interstitially incorporated Nb in amorphous Ti37Al27C36, optimized from starting points in the largest free-volume pockets, avg. over sites
functional: RPBE on r2SCAN geometries
remark: the same calculation in r2SCAN missed its lab check; a learned potential made the glass; an estimate, as the glass settled further at some sites; other atoms move most in some hops; single hops understate the barrier to diffusion
insertion energy at the transition state of the easiest hop, with respect to bulk Nb: 1.34 eV